Compound	Case	Theory	Remark	Result
3C-SiC (F-43m) with Bi on 3.7% of the Si sites (1.8×10²¹ cm⁻³)	periodic array of neutral dopants, at the undoped r2SCAN lattice, no spin-orbit coupling	LAK on r2SCAN geometries	not checked against measurements	EF relative to the CB edge (undoped host, equal number of excess electrons, jellium countercharge) 0.699 eV
Ge-doped GaAs (F-43m, 6.25% of Ga sites substituted, 1.4×10²¹ cm⁻³)	neutral dopants in a periodic supercell, undoped r2SCAN lattice parameters, without SOC	TASK on r2SCAN geometries	not checked against measurements	Fermi energy referenced to the CBM (RBA, dopant-free host, same electron density) 0.816 eV; D(EF) for rigid bands of the pure host at matched electron density 6.2e+21 per eV per cm³
R3m phase of InGaZnO4 with titanium impurities occupying 4% of the gallium lattice sites (4.9×10²⁰ per cm³)	crystalline, Ga and Zn in distinct layers, ordered neutral dopants, lattice constants fixed at pristine r2SCAN values, SOC neglected	LAK on r2SCAN geometries	not checked against measurements	Fermi energy referenced to the CBM (RBA, dopant-free host, same electron density) 0.762 eV; D(EF) for rigid bands of the pure host at matched electron density 1.2e+21 per eV per cm³
In2O3 (Ia-3) at a substitutional Nb doping level of 1.9×10²¹/cm³ (6.25% of In positions)	periodically repeated neutral dopants, site with 6 O neighbors and point symmetry 2, r2SCAN lattice constants of the pristine host, no SOC	LAK on r2SCAN geometries	not checked against measurements; another form is close in energy, and other methods may prefer it	EF relative to the CB edge (undoped host, equal number of excess electrons, jellium countercharge) 1.660 eV
Sb-doped Si (Fd-3m, 9.2×10²⁰ cm⁻³, 1.85 at.% substitutional Sb)	neutral dopants in a periodic supercell, undoped r2SCAN lattice parameters, without SOC	HSE06 on r2SCAN geometries	not checked against measurements	EF relative to the CB edge (undoped host, equal number of excess electrons, jellium countercharge) 0.269 eV
ZnO:Lu (P63mc, [Lu] = 2.6×10²¹ cm⁻³, 6.25% of Zn sites)	neutral dopants in a periodic supercell, undoped r2SCAN lattice parameters, without SOC	TASK on r2SCAN geometries	not checked against measurements	penetration of the Fermi level into the conduction band 1.697 eV
F-43m SiGe containing 7.3×10²⁰ cm⁻³ of Sb_Si defects (3.12% of Si sites)	neutral dopants arranged periodically in an ordered alloy, fixed undoped r2SCAN cell, without spin-orbit interaction	LAK on r2SCAN geometries	not checked against measurements	penetration of the Fermi level into the conduction band 0.219 eV
ZnO (P63mc) with In on 2.78% of the Zn sites (1.2×10²¹ cm⁻³)	periodic array of neutral dopants, at the undoped r2SCAN lattice, no spin-orbit coupling	TASK on r2SCAN geometries	not checked against measurements	Fermi energy referenced to the CBM (RBA, dopant-free host, same electron density) 1.139 eV; D(EF) for rigid bands of the pure host at matched electron density 2e+21 per eV per cm³
4H-SiC:P (P63mc, 1.56% of C sites, [P] = 7.6×10²⁰ cm⁻³)	r2SCAN cell dimensions of the dopant-free crystal, periodic neutral dopants, h site 4-fold coordinated by Si, local point group 3m, spin-orbit effects excluded	HSE06 on r2SCAN geometries	not checked against measurements; another form is close in energy, and other methods may prefer it	Fermi energy referenced to the CBM (RBA, dopant-free host, same electron density) 0.288 eV; D(EF) for rigid bands of the pure host at matched electron density 5.6e+21 per eV per cm³
Ge (Fd-3m) with As on 3.12% of the Ge sites (1.4×10²¹ cm⁻³)	periodic array of neutral dopants, at the undoped r2SCAN lattice, no spin-orbit coupling, conduction band edge taken at L	DFT-r2SCAN	not checked against measurements; the Fermi level is uncertain; the sampled k-points may miss some valleys	penetration of the Fermi level into the conduction band 0.514 eV
β-Ga2O3 (C2/m) with Ge on 2.5% of the Ga sites (9.5×10²⁰ cm⁻³)	periodic array of neutral dopants, site beside 4 O, at the undoped r2SCAN lattice, site symmetry m, no spin-orbit coupling	TASK on r2SCAN geometries	not checked against measurements; another form is close in energy, and other methods may prefer it	EF relative to the CB edge (undoped host, equal number of excess electrons, jellium countercharge) 0.976 eV
F-43m GaAs containing 6.9×10²⁰ cm⁻³ of Se_As defects (3.12% of As sites)	neutral dopants in a periodic supercell, undoped r2SCAN lattice parameters, without SOC	TASK on r2SCAN geometries	not checked against measurements	Fermi energy referenced to the CBM (RBA, dopant-free host, same electron density) 0.656 eV; D(EF) for rigid bands of the pure host at matched electron density 3.4e+21 per eV per cm³
Si-doped InAs (F-43m, 6.25% of In sites substituted, 1.1×10²¹ cm⁻³)	periodically repeated neutral impurity, at the pure host's r2SCAN+rVV10 lattice constants, SOC not included	LAK on r2SCAN geometries	not checked against measurements; the sampled k-points may miss some valleys	EF relative to the CB edge (undoped host, equal number of excess electrons, jellium countercharge) 1.318 eV
SnO2:H (P42/mnm, 3.12% of the O sublattice, [H] = 1.7×10²¹ cm⁻³)	neutral dopants in a periodic supercell, undoped r2SCAN lattice parameters, without SOC	LAK on r2SCAN geometries	not checked against measurements	Fermi energy referenced to the CBM (RBA, dopant-free host, same electron density) 1.537 eV; D(EF) for rigid bands of the pure host at matched electron density 2.3e+21 per eV per cm³
ZnO:Br (P63mc, [Br] = 1.2×10²¹ cm⁻³, 2.78% of O sites)	neutral dopants in a periodic supercell, undoped r2SCAN lattice parameters, without SOC	HSE06 on r2SCAN geometries	not checked against measurements	Fermi energy referenced to the CBM (RBA, dopant-free host, same electron density) 1.175 eV; D(EF) for rigid bands of the pure host at matched electron density 1.9e+21 per eV per cm³
In2O3 (Ia-3) with Hf on 3.12% of the In sites (9.5×10²⁰ cm⁻³)	periodic array of neutral dopants, site beside 6 O, at the undoped r2SCAN lattice, site symmetry 2, no spin-orbit coupling	HSE06 on r2SCAN geometries	not checked against measurements; another form is close in energy, and other methods may prefer it	Fermi energy referenced to the CBM (RBA, dopant-free host, same electron density) 1.201 eV; D(EF) for rigid bands of the pure host at matched electron density 1.5e+21 per eV per cm³
R3m-phase InGaZnO4 doped on the In site at Ge/(Ge + In) = 11.1 at.% (1.4×10²¹ Ge atoms/cm³)	crystalline, Ga and Zn in distinct layers, ordered neutral dopants, lattice constants fixed at pristine r2SCAN values, SOC neglected	DFT-r2SCAN	not checked against measurements	penetration of the Fermi level into the conduction band 1.343 eV
4H-SiC:As (P63mc, 0.781% of Si sites, [As] = 3.8×10²⁰ cm⁻³)	ordered array of neutral impurities on quasi-cubic (k) sites, 4 nearest-neighbor C, pure host's r2SCAN lattice, local symmetry 3m, spin-orbit coupling neglected	DFT-r2SCAN	not checked against measurements; another form is close in energy, and other methods may prefer it	Fermi energy referenced to the CBM (RBA, dopant-free host, same electron density) 0.212 eV; D(EF) for rigid bands of the pure host at matched electron density 4e+21 per eV per cm³
4H-SiC:Bi (P63mc, [Bi] = 1.3×10²¹ cm⁻³, 2.78% of C sites)	r2SCAN cell dimensions of the dopant-free crystal, periodic neutral dopants, h site 4-fold coordinated by Si, local point group 3m, spin-orbit effects excluded	HSE06 on r2SCAN geometries	not checked against measurements; another form is close in energy, and other methods may prefer it; dopant states pin the Fermi level, so the carrier count is an estimate	Fermi energy referenced to the CBM (RBA, dopant-free host, same electron density) 0.359 eV; D(EF) for rigid bands of the pure host at matched electron density 7.2e+21 per eV per cm³
β-Ga2O3 (C2/m) with I on 2.78% of the O sites (1.6×10²¹ cm⁻³)	periodic array of neutral dopants, site beside 3 Ga (1 of them tetrahedral), at the undoped r2SCAN lattice, no spin-orbit coupling	TASK on r2SCAN geometries	not checked against measurements; forms that distort the whole host were lower	EF relative to the CB edge (undoped host, equal number of excess electrons, jellium countercharge) 1.288 eV
InGaZnO4 (R3m) with Zr on 25% of the In sites (3.1×10²¹ cm⁻³)	crystal with Ga and Zn in separate layers, periodic array of neutral dopants, at the undoped r2SCAN lattice, no spin-orbit coupling	DFT-r2SCAN	not checked against measurements; the Fermi level is uncertain	penetration of the Fermi level into the conduction band 1.778 eV
As-doped Si (Fd-3m, 3.12 at.% substitutional As, 1.5×10²¹ cm⁻³)	neutral dopants in a periodic supercell, undoped r2SCAN lattice parameters, without SOC	LAK on r2SCAN geometries	not checked against measurements	EF relative to the CB edge (undoped host, equal number of excess electrons, jellium countercharge) 0.341 eV
Ge (Fd-3m) with P on 1.56% of the Ge sites (6.8×10²⁰ cm⁻³)	periodic array of neutral dopants, at the undoped r2SCAN lattice, no spin-orbit coupling, conduction band edge taken at L	HSE06 on r2SCAN geometries	not checked against measurements	Fermi energy referenced to the CBM (RBA, dopant-free host, same electron density) 0.401 eV; D(EF) for rigid bands of the pure host at matched electron density 4.5e+21 per eV per cm³
β-Ga2O3 (C2/m) with Zr on 2.5% of the Ga sites (9.5×10²⁰ cm⁻³)	periodic array of neutral dopants, site beside 6 O, at the undoped r2SCAN lattice, no spin-orbit coupling	TASK on r2SCAN geometries	not checked against measurements	EF relative to the CB edge (undoped host, equal number of excess electrons, jellium countercharge) 0.976 eV